First-principles data

| compound | system | method | remark | ⁷¹Ga quadrupole coupling constant (C_Q) [MHz] |
|---|---|---|---|---|
| amorphous InGaZnO4 of low density (5.24 g/cm³) | Ga atom (bonded to 5 O at 1.84 to 2.29 Å), defect-free, quenched sample 3 | HSE06 on r²SCAN geometries | such values missed their lab check; a learned potential made the glass | -8.8 |